First-principles data

Formula, System, Functional, Remark, Electron energy at the ionization cross section maximum [eV]
gaseous BMe(NEt2), name: (diethylamido)(methyl)boron, binary-encounter-Bethe (BEB) theory on G0W0 levels//ωB97X-D3(BJ), not checked against measurements, 72
gaseous PCl3, name: phosphorus trichloride, binary-encounter-Bethe (BEB) theory on G0W0 levels//ωB97X-D3(BJ), not checked against measurements, 68
gaseous Sb(OEt)2, name: diethoxoantimony, binary-encounter-Bethe (BEB) theory on G0W0 levels//ωB97X-D3(BJ), not checked against measurements, 74
gaseous BCl2(hfac), name: dichloro(hexafluoroacetylacetonato)borane, binary-encounter-Bethe (BEB) theory on G0W0 levels//ωB97X-D3(BJ), not checked against measurements, 94
gaseous TeCl(NEt2), name: chloro(diethylamido)tellurium, binary-encounter-Bethe (BEB) theory on G0W0 levels//ωB97X-D3(BJ), not checked against measurements, 67
gaseous SeOCl2, name: dichlorooxoselenium, binary-encounter-Bethe (BEB) theory on G0W0 levels//ωB97X-D3(BJ), not checked against measurements, 74
gaseous InH2(SMe), name: dihydrido(methanethiolato)indium, binary-encounter-Bethe (BEB) theory on G0W0 levels//ωB97X-D3(BJ), not checked against measurements, 66
gaseous InMe3(C2H4), name: (ethylene)trimethylindium, binary-encounter-Bethe (BEB) theory on G0W0 levels//ωB97X-D3(BJ), not checked against measurements, 72
gaseous BH2(NH3), name: amminedihydridoboron, binary-encounter-Bethe (BEB) theory on G0W0 levels//ωB97X-D3(BJ), not checked against measurements, 62
gaseous Mg(NH2)2, name: diamidomagnesium, binary-encounter-Bethe (BEB) theory on G0W0 levels//ωB97X-D3(BJ), not checked against measurements, 68
gaseous CF2=CH, "name: 2,2-difluorovinyl radical", binary-encounter-Bethe (BEB) theory on G0W0 levels//ωB97X-D3(BJ), not checked against measurements, 98
gaseous BN, name: boron mononitride, binary-encounter-Bethe (BEB) theory on G0W0 levels//ωB97X-D3(BJ), not checked against measurements, 75
gaseous AlH3(AsH3), name: (arsine)trihydridoaluminium, binary-encounter-Bethe (BEB) theory on G0W0 levels//ωB97X-D3(BJ), not checked against measurements, 56
gaseous SiOCl, name: chlorooxosilicon, binary-encounter-Bethe (BEB) theory on G0W0 levels//ωB97X-D3(BJ), not checked against measurements, 74
gaseous GaMe2(hmds), name: (bis(trimethylsilyl)amido)dimethylgallium, binary-encounter-Bethe (BEB) theory on G0W0 levels//ωB97X-D3(BJ), not checked against measurements, 70
gaseous GaMe(NMe2)2, name: bis(dimethylamido)(methyl)gallium, binary-encounter-Bethe (BEB) theory on G0W0 levels//ωB97X-D3(BJ), not checked against measurements, 74
gaseous Ga(OiPr)2, name: diisopropoxogallium, binary-encounter-Bethe (BEB) theory on G0W0 levels//ωB97X-D3(BJ), not checked against measurements, 78
gaseous PCl2(NHMe), name: dichloro(methylamino)phosphine, binary-encounter-Bethe (BEB) theory on G0W0 levels//ωB97X-D3(BJ), not checked against measurements, 69
gaseous Si(SiH3)3, name: tris(silyl)silicon, binary-encounter-Bethe (BEB) theory on G0W0 levels//ωB97X-D3(BJ), not checked against measurements, 56
gaseous ZnH(SiH3), name: hydrido(silyl)zinc, binary-encounter-Bethe (BEB) theory on G0W0 levels//ωB97X-D3(BJ), not checked against measurements, 66
gaseous ZnHI, name: hydridoiodozinc, binary-encounter-Bethe (BEB) theory on G0W0 levels//ωB97X-D3(BJ), not checked against measurements, 61